[r2SCAN+SOC] D022 niobium trialuminide, point defect Au_Nb, 1 of 9 replaced: density of states within about 0.4 eV of the Fermi energy = 0.197 states/eV per atom